Simulation summary

Formula	Symmetry	Functional	Remark	ΔH_mix relative to SiO2 (I-42d) and GeO2 (I-42d) [meV atom⁻¹]
tetragonal Ge3O8Si	P-4	HSE06 hybrid DFT	doubtful: it includes the strain energy of another functional's geometry	7.788
tetragonal GeO4Si	I-4	DFT-LDA	doubtful: it includes the strain energy of another functional's geometry	14.66